Calculated properties

r2SCAN+rVV10 predicts that Ba6Pt2Au (P-31m) has an Au quadrupolar coupling magnitude of 19.1 MHz and a highest NQR transition frequency for Au of 9.54 MHz.
r2SCAN meta-GGA gives orthorhombic Mg<sub>2</sub>OsH<sub>4</sub> (magnesium osmium hydride) (Cmcm, no. 63) an Os quadrupolar coupling magnitude of 216 MHz and a highest NQR transition frequency for Os of 114 MHz.
r2SCAN+rVV10 gives trigonal Pd<sub>2</sub>IrTe<sub>6</sub> (palladium iridium telluride) (P-31m, no. 162) an Ir quadrupolar coupling magnitude of 147 MHz and a highest NQR transition frequency for Ir of 73.3 MHz.
r2SCAN meta-GGA predicts that Sc3AuN (R-3c, No. 167) has an Au quadrupolar coupling magnitude of 176 MHz and a highest NQR transition frequency for Au of 88.1 MHz.
r2SCAN meta-GGA predicts that HfZrAgAu (P4mm) has an Au quadrupolar coupling magnitude of 251 MHz and a highest NQR transition frequency for Au of 126 MHz.
r2SCAN meta-GGA predicts that Mg4NiAu2 (R-3m) has an Au quadrupolar coupling magnitude of 35.5 MHz and a highest NQR transition frequency for Au of 17.8 MHz.
r2SCAN meta-GGA predicts that monoclinic intermetallic La<sub>2</sub>CuAu (P2<sub>1</sub>/m, no. 11) has an Au quadrupolar coupling magnitude of 290 MHz and a highest NQR transition frequency for Au of 145 MHz.
r2SCAN+rVV10 gives monoclinic intermetallic Sr<sub>8</sub>NiZn<sub>2</sub> (C2/m, no. 12) a Zn quadrupolar coupling magnitude of 10.2 MHz and a highest NQR transition frequency for Zn of 2.83 MHz.
r2SCAN+rVV10 gives rhombohedral Rb<sub>3</sub>CaCe<sub>3</sub>S<sub>8</sub> (rubidium calcium cerium sulfide) (R-3m, no. 166) a Ca quadrupolar coupling magnitude of 1.29 MHz and a highest NQR transition frequency for Ca of 0.277 MHz.
r2SCAN meta-GGA gives tetragonal intermetallic Zr<sub>4</sub>CoAu (P4/mmm, no. 123) an Au quadrupolar coupling magnitude of 242 MHz and a highest NQR transition frequency for Au of 121 MHz.
r2SCAN meta-GGA predicts that CaAuF4 (I4/mcm) has an Au quadrupolar coupling magnitude of 82.9 MHz and a highest NQR transition frequency for Au of 45.3 MHz.
r2SCAN meta-GGA predicts that monoclinic intermetallic Y<sub>2</sub>PdAu (P2<sub>1</sub>/m, no. 11) has an Au quadrupolar coupling magnitude of 222 MHz and a highest NQR transition frequency for Au of 120 MHz.
r2SCAN meta-GGA predicts that tetragonal intermetallic Fe<sub>6</sub>NiIr (P4/mmm, no. 123) has an Ir quadrupolar coupling magnitude of 50.9 MHz and a highest NQR transition frequency for Ir of 25.5 MHz.
r2SCAN meta-GGA gives tetragonal intermetallic SrPdAu<sub>4</sub>In (I-4m2, no. 119) an Au quadrupolar coupling magnitude of 242 MHz and a highest NQR transition frequency for Au of 130 MHz.
r2SCAN meta-GGA gives CaIrGe (P21/c) an Ir quadrupolar coupling magnitude of 354 MHz and a highest NQR transition frequency for Ir of 198 MHz.
r2SCAN meta-GGA predicts that rhombohedral intermetallic Ba<sub>2</sub>PdPtGa<sub>6</sub> (R-3m, no. 166) has a Pd quadrupolar coupling magnitude of 13.2 MHz, a highest NQR transition frequency for Pd of 3.96 MHz, a Pt-site V<sub>zz</sub> of 1.78 ×10²¹ V/m² and an EFG asymmetry parameter η at the Pt site of 0.00.
r2SCAN meta-GGA gives tetragonal NaAuO (sodium gold oxide) (I4/mmm, no. 139) an Au quadrupolar coupling magnitude of 483 MHz and a highest NQR transition frequency for Au of 243 MHz.
r2SCAN meta-GGA gives orthorhombic intermetallic Cu<sub>2</sub>AuZn<sub>3</sub> (Cmmm, no. 65) an Au quadrupolar coupling magnitude of 121 MHz and a highest NQR transition frequency for Au of 60.5 MHz.
r2SCAN+U gives rhombohedral NiIrF<sub>6</sub> (nickel iridium fluoride) (R-3, no. 148) an Ir quadrupolar coupling magnitude of 869 MHz and a highest NQR transition frequency for Ir of 435 MHz.
r2SCAN meta-GGA gives orthorhombic AlIr<sub>2</sub>NiTi<sub>3</sub>Zn<sub>2</sub> (Amm2, no. 38) an Ir quadrupolar coupling magnitude of 180 MHz and a highest NQR transition frequency for Ir of 90.7 MHz.
r2SCAN+rVV10 gives monoclinic RbAuCl<sub>4</sub> (rubidium gold chloride) (C2/c, no. 15) an Au quadrupolar coupling magnitude of 46.7 MHz and a highest NQR transition frequency for Au of 24.6 MHz.
r2SCAN meta-GGA gives monoclinic NiAuSe<sub>4</sub> (nickel gold selenide) (P2/m, no. 10) an Au quadrupolar coupling magnitude of 315 MHz and a highest NQR transition frequency for Au of 161 MHz.
r2SCAN meta-GGA predicts that hexagonal intermetallic Hf<sub>3</sub>Ir<sub>2</sub>AuAl<sub>3</sub> (P-62m, no. 189) has an Ir quadrupolar coupling magnitude of 874 MHz, a highest NQR transition frequency for Ir of 437 MHz, an Au-site V<sub>zz</sub> of 28.6 ×10²¹ V/m², an EFG asymmetry parameter η at the Au site of 0.00, an Au quadrupolar coupling magnitude of 378 MHz and a highest NQR transition frequency for Au of 189 MHz.
r2SCAN meta-GGA predicts that triclinic K<sub>2</sub>HgZn<sub>2</sub>H<sub>6</sub> (potassium mercury zinc hydride) (P-1, no. 2) has a Hg quadrupolar coupling magnitude of 55.4 MHz and a highest NQR transition frequency for Hg of 28.5 MHz.